r²SCAN run on MgCAg3 (Pm-3m, cubic) (remark: doubtful: it includes the strain energy of another functional's geometry) finished: formation enthalpy = 0.60 eV/atom
GGA-PBE run on Ge2STe (Pm, monoclinic), (001)-plane biaxial strain: -1.6% finished: atomic volume = 25.1 A^3/atom
WC run on Nb2TiWO8 (Pm, monoclinic), [001] axis strained by +1%, remaining dimensions unchanged finished: near-Fermi-level density of states (DOS, window half-width ≈ 0.4 eV) = 0.471 states/eV per atom
PBE0@PBE run on AlGa2InSe6 (Cm, monoclinic) finished: computed smallest direct gap = 1.747 eV